## a Si dangling bond (backed by three C) with added S near the interface of nitrided SiO2 on the polar faces of 4H-SiC, 0.7 Å into the 4H-SiC from interface 1, the Si face, (0001), of 4H-SiC against nitrided SiO2
HSE06 results
remark: one site in one model; a lower structure may be missing; its depth differs with its charge; this method missed its lab check
E(0/-1) − EV in terms of the 4H-SiC valence band edge: 1.63 eV

## interstitial carbon near the 4H-SiC(0001)/Al2O3 interface, 0.7 Å into the amorphous Al2O3 from interface 1, the Si face, (0001), of 4H-SiC against Al2O3, bonded to 1 C + 3 Si at charge +2, bonded to 4 Si at charge -2
TASK results
remark: one site in one model; a metastable level in HSE06; includes a wider rearrangement of the stack; the defect moves or rebonds away from this site; not converged with the cell's size; the same calculation in HSE06 missed its lab check
E(0/-1) − EV in terms of the 4H-SiC valence band edge: 1.41 eV
E(-1/-2) − EV in terms of the 4H-SiC valence band edge: 0.69 eV